DFT results

vdW-DF2 run on 2H-MoTe2 in P63/mmc, hexagonal, shear strain of +4.5% between the [1-100] and [0001] directions finished: strain energy per atom = 1.016 meV atom⁻¹, shear component of the stress tensor = 0.206 GPa
PET-OMat-S (machine-learned potential) run on monoclinic LaPd4Al3 in C2/m, monoclinic finished: Voigt–Reuss–Hill shear modulus = 37.23 GPa, Hill-averaged Young's modulus = 99.53 GPa, Poisson's ratio (Hill) = 0.337, polycrystalline P-wave velocity = 4.506 km/s, transverse wave speed c_T in a polycrystalline solid = 2.236 km/s, θ_D from the mean sound velocity = 285.1 K
AM05 run on triclinic GaAlSTeSe in P1, triclinic (remark: doubtful: it includes the strain energy of another functional's geometry) finished: energy measured from that of the P1 ordering with an unlike-pair fraction of 71% = 6.836 meV atom⁻¹
DFT-PBEsol run on orthorhombic Li2SnS2Se in Cmc21, orthorhombic finished: E_form = -0.88 eV/atom
SevenNet-0 (machine-learned potential) run on tetragonal Sc6AlGaO in P42/mmc, tetragonal finished: Voigt–Reuss–Hill shear modulus = 32.11 GPa, Hill-averaged Young's modulus = 87.71 GPa, Γ-point frequency of the computational cell's topmost phonon branch = 341.1 1/cm, energy difference ΔE with respect to the F-43m ordered configuration = 0.013 meV atom⁻¹, Poisson's ratio (Hill) = 0.366, polycrystalline P-wave velocity = 6.311 km/s
rSCAN run on monoclinic AgAlPbS4 in C2, monoclinic finished: hole effective mass m_h* harmonically averaged over directions = 0.674 m₀
DFT-PBEsol run on orthorhombic Hg2SnSTeSe in Cmcm, orthorhombic finished: electronic density of states near the Fermi level (within about 0.4 eV) = 0.337 states/eV per atom
DFT-r2SCAN run on monoclinic CuPdCo2O4 in P2/m, monoclinic finished: average volume per atom = 10.0 Å3/atom